| Compound | Symmetry | Case | Method | Remark | Defect formation energy [eV] |
|---|---|---|---|---|---|
| In5As3Sb2 | C2/m | neutral Sb vacancy, 30-atom cell, from the pure elements | MACE-MPA-0 (machine-learned potential) | - | 0.0 |
| tetragonal Ni5InTe | P4/mmm, tetragonal | neutral vacancy on the Te sublattice, relative to the pure elements, supercell of 28 atoms | r2SCAN meta-GGA | - | 3.3 |
| HfTaSSe3 | P3m1 | neutral Ta-on-Hf antisite, 24-atom cell, from the pure elements | HSE06+D3(BJ) | doubtful: it includes the strain energy of another functional's geometry | 2.1 |
| trigonal BaRhO6I | P312, trigonal | neutral He interstitial, relative to the pure elements, supercell of 27 atoms | HSE06 hybrid DFT | doubtful: it includes the strain energy of another functional's geometry | 0.3 |